Simulation summary

- Sn₄AlGaRb₂ [Cc, no. 9], temperature: 600, bands: hse06, carriers: holes, doping: 19: perturbation theory (r²SCAN) high-frequency dielectric constant used as input to AMSET 19.9
- BeCd₃Te₄ [I4̄2m, no. 121]: r2SCAN net magnetic moment μ 0.00 μB/atom